1. one Al atom adsorbed on the Ti(0001) slab with an applied equibiaxial tensile strain of 1.5%: DFT-PBEsol shortest distance to an Ti atom at the transition state of the lowest-barrier hop 2.50 Å, adatom height at the transition state of the easiest hop, relative to the clean surface's outermost atom 1.95 Å, adatom local spin magnetic moment, magnitude, by Hirshfeld analysis at the saddle of the minimum-barrier hop 0.01 μB